* SnS₂, two-dimensional crystal: DFT-LDA in-plane ⟨Y_2D⟩ 72.81 N/m
* MnZn₂S₃ in I4̄m2: DFT (PBEsol) largest on-site spin moment 3.748 μB
* B1 ScS: r2SCAN meta-GGA density of states within about 0.2 eV of the Fermi energy 0.517 states/eV per atom, mean Fermi velocity ⟨v_F⟩ 7.478 10⁵ m/s
* TiWO5 in C2: r2SCAN meta-GGA average volume per atom 11 Å³ per atom
* FeCoC₂O₆ in R3̄, biaxial ε_∥ = -2.4%, (0001) plane: PBE+U net magnetic moment μ 0.7 μB per atom
* Mn₃Al in I4/mmm: r2SCAN meta-GGA (remark: doubtful: it includes the strain energy of another functional's geometry) formation energy from the elements -0.2 eV atom⁻¹
* Au₅Bi in R32, uniaxially strained by +0.8% along [11̄00]: PBE+D3 average volume per atom 20 Å³ per atom
* marcasite FeS₂ in Pnnm: DFT (PBE) formation energy from the elements -0.5 eV atom⁻¹; vs experiment: formation enthalpy = -169.4 kJ/mol (marcasite, 298 K)
* Pd₂TeSe₃ in P2₁, biaxial ε_∥ = +1.6%, (010) plane: DFT (PBEsol) density of states within about 0.4 eV of the Fermi energy 0.557 states/eV per atom, E_strain 3.044 meV atom⁻¹, average of the two in-plane principal stresses (tension taken as positive) 1.470 GPa
* BaSrZr2O6 in Amm2: DFT (PBEsol) lowest q = 0 optical phonon frequency ν_opt (minus sign if imaginary) -29.88 cm⁻¹, direction-averaged optical dielectric constant 4.782, long-wavelength refractive index n_∞ averaged over polarisation directions 2.187
* RuCoNi₂Si₈ in Cmmm, under 4 GPa: DFT (PBE) length of lattice vector a 7.707 Å, b-axis length 10.88 Å, unit-cell parameter c 3.809 Å, mass per unit volume 5.218 g/cc, avg. NN distance r_NN 2.321 Å, shortest Si nearest-neighbour distance 2.306 Å
* Au₃In in Pm3̄m: r2SCAN meta-GGA density of states within about 0.2 eV of the Fermi energy 0.291 states/eV per atom, mean Fermi velocity ⟨v_F⟩ 13.05 10⁵ m/s